Within RPBE ΔSCF on r2SCAN+rVV10 geometries, a surface Rh atom (bonded to 9 Rh, and to C of the adsorbate; 0.1 Å above the adsorbate-free surface's top heavy atom; one of 2 alike) beside intact adsorbed HfCp(NMe2)3 on bare Rh(111) (coverage 1.01 per nm²) (remark: its lab check passed, but had no case like this; partly dissociated, with a bond stretched by over 18%) is found to have a Rh 3d5/2 binding energy (referenced to the Fermi level, calibrated to one measured line) of 306.81 eV and an EB(Rh 3d5/2) − EB(substrate Rh 3d5/2) of -0.41 eV.